Simulation summary

Calculations on AuZnZr<sub>2</sub> in P4/mmm with HSE12s yield a lowest ω<sub>opt</sub>(Γ) (< 0 if imaginary) of 83.24 cm⁻¹.

Calculations on CuF<sub>6</sub>Pt in R-3 (uniaxial [0001] strain of +1%) with DFT (r2SCAN) yield a lowest ω<sub>opt</sub>(Γ) (< 0 if imaginary) of -1114 cm⁻¹.

With r2SCAN+D3(BJ)-ATM, we obtain for CsH<sub>2</sub>NaPd in I4mm a lowest ω<sub>opt</sub>(Γ) (< 0 if imaginary) of -27.97 cm⁻¹.

With hybrid DFT (HSE06), we obtain for InN in P-6m2 a lowest ω<sub>opt</sub>(Γ) (< 0 if imaginary) of 197.4 cm⁻¹.